Computed values

When Mn2HgSeTe2 in Cm is calculated with AM05 (remark: not the ground state; doubtful: it includes the strain energy of another functional's geometry), the E_f is -0.05 eV/atom.
We ran HSE06+BSE on CsNa2TaS4 in I-42m and found that its binding energy E_b of the lowest-energy direct exciton is 1.304 eV and its excitation energy of the lowest-lying bright excitonic state is 2.594 eV.
When ordered Mg0.25Hg0.75Te in I-42m is calculated with DFT-PBEsol, the bulk modulus K is 40 GPa.
When Ga2BP3 in P3m1 (uniaxial strain ε = -2.4% along [0001]) is calculated with DFT-r2SCAN, the average strain perpendicular to the loading direction is 0.491 %.
When GaBr2I in C2/m is calculated with PET-OMAD-S+D3(BJ) (machine-learned potential), the frequency of the lowest Γ-point optical mode (negative values denote imaginary frequencies) is 21.64 1/cm.
When In6NP5 in Pmm2 is calculated with DFT-r2SCAN, the lattice parameter a is 4.066 Å, the cell length b is 12.29 Å, the cell length c is 5.710 Å, the crystallographic density D_x is 4.989 g/cc and the average nearest-neighbor distance ⟨d_NN⟩ is 2.427 Å.
When HfTi4Mn in C2/m is calculated with DFT-PBEsol, the cell volume per atom is 16.1 Å³/atom.
We ran PET-MAD-S 1.6 (machine-learned potential) on ordered In0.6Al0.4P0.6As0.4 in Imm2 (+2% (001) biaxial strain) (remark: without LO-TO splitting) and found that its maximum zone-center phonon frequency (no LO-TO splitting) is 410 1/cm.
We ran HISS on Ga3AlBAs5 in R3m and found that its calculated energy band gap is 1.05 eV.
We ran DFT-PBEsol on RbMgP in P4/nmm and found that its cell volume per atom is 26.2 Å³/atom.
When Cu3Si2 in R-3m is calculated with WC, the E_f is 0.03 eV/atom.
When Ag3SeF2 in Immm is calculated with DFT-HSE06, the calculated energy band gap is 0.00 eV.
When Se2S in C2 (-1.2% (010) biaxial strain) is calculated with r²SCAN+D3(BJ), the calculated energy band gap is 1.53 eV.
When MgSn2S2Se in Immm is calculated with DFT-r2SCAN, the crystallographic density D_x is 4.788 g/cc, the average nearest-neighbor distance ⟨d_NN⟩ is 2.777 Å, the lattice parameter a is 3.999 Å, the cell length b is 5.738 Å, the cell length c is 12.24 Å and the average nearest-neighbor distance at the 6-coordinate Sn site is 2.931 Å.
When PtNi4 in I4/m is calculated with DFT-r2SCAN, the net magnetic moment μ is 0.69 Bohr magnetons per atom.
When Ti6Zn4AlCd in C2/m is calculated with DFT-PBEsol, the E_f is -0.20 eV/atom.